{"compound": "substrate-free HfO₂ film 6 cation layers thick, cut parallel to the (100) plane of the monoclinic P21/c crystal", "system": "O → 2 F substitution, 1 per 27 Å² on each side", "method": "r2SCAN+rVV10", "remark": "not checked against measurements", "spacing between cation layers 1 and 2 (counted from the surface, mean of both faces) [Å]": 2.260, "spacing between cation layers 2 and 3 (counted from the surface, mean of both faces) [Å]": 2.783, "spacing between cation layers 3 and 4 (counted from the surface, mean of both faces) [Å]": 2.235}
{"compound": "unsupported (001) nanosheet comprising 6 cationic layers of t-ZrO₂ (P42/nmc)", "system": "indices referred to a 3.6 × 3.6 × 5.2 Å cell, in-plane lattice parameters optimized, as-cut areas used, clean surfaces", "method": "r2SCAN+rVV10", "remark": "not checked against measurements; the film left that phase as it relaxed, and what it became depends on the search", "spacing between cation layers 1 and 2 (counted from the surface, mean of both faces) [Å]": 2.474, "spacing between cation layers 2 and 3 (counted from the surface, mean of both faces) [Å]": 2.753, "spacing between cation layers 3 and 4 (counted from the surface, mean of both faces) [Å]": 2.463}
{"compound": "vacuum-separated Hf₀.₅Zr₀.₅O₂ (111) slab containing 8 cation planes and constructed from the non-centrosymmetric orthorhombic structure (space group Pca2_1)", "system": "polar axis c, Hf and Zr in alternate planes, in-plane lattice relaxed, with areas as cut, bare", "method": "r2SCAN+rVV10", "remark": "not checked against measurements", "spacing between cation layers 1 and 2 (counted from the polarization's positive face) [Å]": 2.972, "spacing between cation layers 2 and 3 (counted from the polarization's positive face) [Å]": 2.982, "spacing between cation layers 3 and 4 (counted from the polarization's positive face) [Å]": 2.982, "spacing between cation layers 4 and 5 (counted from the polarization's positive face) [Å]": 2.983, "spacing between cation layers 5 and 6 (counted from the polarization's positive face) [Å]": 2.984, "spacing between cation layers 6 and 7 (counted from the polarization's positive face) [Å]": 2.980}
{"compound": "freestanding (0001)-oriented film of wurtzite ZnO (P63mc, 4 cation layers thick)", "system": "2×2 cell, with 1 × (O²⁻ added on the positive face and O²⁻ taken off on the negative face) per 36 Å² cell", "method": "r2SCAN+rVV10", "remark": "not checked against measurements", "spacing between cation layers 1 and 2 (counted from the polarization's positive face) [Å]": 2.604, "spacing between cation layers 2 and 3 (counted from the polarization's positive face) [Å]": 2.600, "spacing between cation layers 3 and 4 (counted from the polarization's positive face) [Å]": 2.608}